Calculated properties

AgLiGe₂Te₃ (R3m) by r²SCAN+rVV10 => mass per unit volume 6.10 g/cm^3, signed distance to the hull of all other phases (positive above) 77 meV atom⁻¹, atomization energy per atom 3.15 eV per atom
LiRu2Rh (P3m1) by r²SCAN => mass per unit volume 9.57 g/cm^3, atomization energy per atom 4.91 eV per atom, electronic DOS g(EF) 0.74 per eV per atom
Cu₂Sr₃O₄Br₂ (I4/mmm) by rev-vdW-DF2 => mass per unit volume 5.35 g/cm^3, signed distance to the hull of all other phases (positive above) -4 meV atom⁻¹, electronic DOS g(EF) 0.14 per eV per atom
LaCa₂HF₆ (I4/mmm) by r²SCAN => mass per unit volume 4.31 g/cm^3, atomization energy per atom 5.36 eV per atom
YInTe3 (P3m1) by optB86b-vdW => mass per unit volume 5.49 g/cm^3, signed distance to the hull of all other phases (positive above) 25 meV atom⁻¹
KRuP (P4/nmm) by r²SCAN+rVV10 => mass per unit volume 3.50 g/cm^3, signed distance to the hull of all other phases (positive above) -51 meV atom⁻¹, atomization energy per atom 4.36 eV per atom, electronic DOS g(EF) 0.34 per eV per atom
NaCa4TlN2 (P-6m2) by r²SCAN+rVV10 => mass per unit volume 3.48 g/cm^3, signed distance to the hull of all other phases (positive above) 32 meV atom⁻¹, atomization energy per atom 3.49 eV per atom, electronic DOS g(EF) 0.36 per eV per atom
LaSbSe (I4/mmm) by GGA-PBEsol => mass per unit volume 6.94 g/cm^3, electronic DOS g(EF) 0.11 per eV per atom